crystal, symmetry, case, method, result
Be₁₉B₂C₉, P6₃mc, -, PBEsol, cell volume per atom 6.7 Å^3/atom
CaLaMnC₂, Pnma, (010) slab, r2SCAN, work function φ 3.28 eV
Fe₂Pt, I4₁/amd, -, r2SCAN, ΔEf -0.22 eV/atom
NiIn₂O₄, Imma, -, r2SCAN+U, cell volume per atom 12.4 Å^3/atom
InWO₃, P-1, -, r2SCAN, density ρ 8.49 g/cm^3; E_compound − E_competing phases 8 meV atom⁻¹; energy of cohesion 5.65 eV/atom
Ge2WSe7, P2, -, r2SCAN+rVV10, density ρ 5.51 g/cm^3; E_compound − E_competing phases 34 meV atom⁻¹; energy of cohesion 3.87 eV/atom
Li3La8Mn2Sb3O24, P-1, -, r2SCAN+U, bulk elastic modulus 111 GPa
LaMn₂Al₂B, P4/mmm, -, r2SCAN, density ρ 5.10 g/cm^3; E_compound − E_competing phases 107 meV atom⁻¹; energy of cohesion 4.28 eV/atom; density of states at the Fermi level 0.39 per eV per atom